TiO2(101) (anatase, clean surface), Mo atom (bonded to 6 C) of intact adsorbed Mo(CO)6, coverage 0.86 per nm² by r2SCAN ΔSCF on r2SCAN+rVV10 geometries (remark: its lab check passed, but had no case like this; its calibration, in a metal, may not carry over; less sure for a transition metal in a compound) -> Mo 3d5/2 core ionization energy (relative to the vacuum level of the surface with no adsorbate, calibrated using one experimental peak) 234.61 eV
monoclinic hafnium(IV) oxide (P2_1/c, no. 14), Al_Hf–Si_Hf pair, charge 0, spin 1/2, about C1 symmetry, nucleus: Hf with 7 O at 2.02 to 2.29 Å, 2.15 Å from the atom with the most spin by HSE06 (remark: a lower, rearranged state exists; the isotropic part lacks core polarization) -> ¹⁷⁷Hf principal hyperfine coupling constant (smallest in magnitude) -8.61 MHz, intermediate-magnitude principal value of the ¹⁷⁷Hf hyperfine tensor -12.2 MHz, hafnium-177 hyperfine interaction tensor eigenvalue farthest from zero -12.6 MHz
4H-SiC (P63mc), S on C's site next to vanadium (V, which isn't a vacancy) on Si's site, 4H polytype, charge +1, spin 1, on the quasi-cubic site of C and the quasi-cubic site of Si, about C3v symmetry, nucleus: S with 3 Si at 2.18 Å and 1 V at 2.31 Å, part of the defect, 2.31 Å from the atom with the most spin by PBEsol on HSE06 geometries -> quadrupole coupling constant (QCC) eQV_zz/h for sulfur-33 6.01 MHz, Voronoi atomic spin population ρ 0.058 electrons
SiO2 (P3121), (01-12) surface, α-quartz structure, 16.0 Å slab, relaxed in the 1×1 cell, cut between atomic planes 0.23 Å apart, with O outermost on one side and Si on the other, on the side cut with O outermost, for the outermost O atom by r2SCAN (remark: a lower magnetic state may have been missed; may depend on the slab's thickness; the slab may have begun to change phase, so it may depend on the thickness; the clean faces are a reconstruction, which may need heat to form; the indices depend on the axes' setting, which may be turned 180° about c from the usual one) -> outward relaxation relative to the bulk-terminated position -0.12 Å, displacement parallel to the surface from the ideal bulk site 0.11 Å, QTAIM atomic charge -1.62 e, shortest O-Si interatomic distance 1.622 Å
vanadium(III) nitride (P-6m2, no. 187), Ni_i diffusion by PBEsol on r2SCAN geometries (remark: not checked against measurements) -> diffusion barrier along [001] 3.12 eV, barrier to long-range 3D migration 3.12 eV, solution energy at the highest saddle point, relative to bulk Ni 10.52 eV
the reaction AlH2I* → AlHI* + H* on Al/Cu-terminated η2-CuAl(001) (axes b < c < a) by harmonic transition-state theory on optB88-vdW//rev-vdW-DF2 (remark: the same calculation in rev-vdW-DF2 missed its lab check on barriers; a lower path, on which other bonds change too, may exist; the barrier may be too low, as DFT didn't follow the whole path) -> log10(kf/s⁻¹) at 200 °C 4.9, log10(kf/s⁻¹) at 300 °C 6.4, log10(kf/s⁻¹) at 400 °C 7.4, log10 kb (s⁻¹ per site, unit coverages) at 300 °C 6.6, log10 of the reactive uptake coefficient per gas-surface collision at T = 300 °C 0.0
the reaction MoBr4* + SiH3* → MoBr3* + SiH3Br* on Mo/Si-terminated tetragonal MoSi2(110) by rev-vdW-DF2 (remark: this method missed its lab check) -> E_act vs. separately adsorbed reactants 0.70 eV
orthorhombic diantimony triselenide (Pnma, no. 62), Cr_i, in the growth that favours it most, with chemical potentials relative to the elements of -1.51 eV for Cr by r2SCAN+rVV10 with HSE06 band edges (remark: a lower state may be missing; not checked against measurements) -> formation energy E_f of the defect with charge +3 for a Fermi level at the top of the valence band -0.85 eV, formation energy E_f of the defect with charge +2 for a Fermi level at the top of the valence band 0.01 eV, formation energy E_f of the defect with charge +1 for a Fermi level at the top of the valence band 1.10 eV, formation energy E_f of the defect with charge 0 for a Fermi level at the top of the valence band 2.08 eV, formation energy E_f of the defect with charge -1 for a Fermi level at the top of the valence band 3.09 eV, formation energy E_f of the defect with charge -2 for a Fermi level at the top of the valence band 4.46 eV
hafnium zirconate (Pc, no. 7), Al_Hf–Ga_Hf pair, polar orthorhombic phase, Hf and Zr in alternate (001) planes, charge -1, spin 1/2, about C1 symmetry, nucleus: O with 1 Al at 2.04 Å, 1 Hf at 2.05 Å, 1 Zr at 2.18 Å and 1 O at 2.23 Å, 2.23 Å from the atom with the most spin by r2SCAN on HSE06 geometries (remark: this charge is never the stable one) -> eQV_zz/h at the ¹⁷O nucleus -3.10 MHz, Voronoi atomic spin population ρ 0.262 electrons
gaseous AlH(OSiMe3), name: hydrido(trimethylsiloxo)aluminium by binary-encounter-Bethe (BEB) theory on G0W0 levels//ωB97X-D3(BJ) (remark: not checked against measurements) -> incident electron energy at maximum ionization cross section 68 eV
transition state in the aqueous cleavage of the Si-O bond of SiH(CH3)2-OSiH3 (a cluster model of a silylated oxide or low-k film) by HF with H3O⁺, 3 further explicit waters, etchant at 1 mol/L, its parts already together, direct path with no adduct; at this point: Si-F forms, Si-O breaks and 2 H transfers by B3LYP-D4/C-PCM -> internuclear distance of the scissile Si–O bond to the leaving group 1.846 Å, magnitude of the imaginary wavenumber 205 cm-1, r(Si–F, forming) 2.020 Å, angle between the incoming and leaving groups at the reaction center 172 deg
galena (lead monosulfide) (Fm-3m, no. 225), O_S, with the pure elements as reservoirs by r2SCAN+rVV10 with HSE06 band edges (remark: not checked against measurements) -> formation energy (EF = Eg/2) -0.42 eV, defect charge state q (EF at midgap) 0.00 e
zincblende zinc monosulfide (F-43m, no. 216), Cr_Zn, in its lowest form at each charge by r2SCAN (remark: not checked against measurements) -> P_min (q = 0), lowest principal value of the elastic dipole tensor Pij (P > 0 for expansion) -0.5 eV, middle principal value of the elastic dipole tensor Pij at q = 0 (positive = expands the crystal) 2.8 eV, largest principal value of the elastic dipole tensor in charge state 0 (positive for lattice expansion) 2.8 eV
diamond cubic Si (Fd-3m), Au on Si's site next to Se on Si's site, in its lowest form at each charge by HSE06 (remark: the spin is unsure) -> defect level E(+1/0) − Ev, hydrostatic strain with ΔV/V₀ = -1.5% 0.511 eV, defect level E(+1/0) − Ev, hydrostatic strain with ΔV/V₀ = +1.5% 0.524 eV, (+1/0) transition level above the valence band maximum under -2% biaxial (001) in-plane strain, for the lowest-energy orientation 0.338 eV, (+1/0) transition level above the valence band maximum under +2% biaxial (001) in-plane strain, for the lowest-energy orientation 0.281 eV, (+1/0) charge transition level above the VBM at -1% strain under uniaxial stress along [110], most favorable defect orientation 0.412 eV, (+1/0) charge transition level above the VBM at +1% strain under uniaxial stress along [110], most favorable defect orientation 0.467 eV
amorphous Ga2O3, O atom (bonded to 3 Ga; 3.33 Å from the defect) at an O vacancy holding one H (charge +1; as H on metal; the missing O was bonded to 3 Ga; nearest metals Ga at 1.9 Å, Ga at 2.0 Å, Ga at 2.4 Å, Ga at 2.8 Å and Ga at 3.6 Å) by LAK on r2SCAN geometries (remark: such values missed their lab check; a learned potential made the glass) -> ¹⁷O NMR quadrupolar coupling parameter C_Q 5.87 MHz
wurtzite GaN (P63mc), Zn on Ga's site next to a vacancy of Ga, net spin 2 μB at charge -2 and 1 μB at charge -3, in a metastable form at charge -3 by HISS (remark: the pair isn't bound at some charges) -> mass-weighted structural difference ΔQ = (Σ mi ΔR_i²)^½ between charge states -2 and -3 1.74 amu^½ Å, largest single-atom relaxation between charge states -2 and -3 0.11 Å